DFT results

crystal  symmetry  theory  average Bader volume of Ag [Å^3]  average Bader volume of Co [Å^3]  average Bader volume of Pd [Å^3]  average Bader volume of Se [Å^3]
Pd2Co3AgSe8  R3m, no. 160  r2SCAN  21.6  10.4  19.2  22.3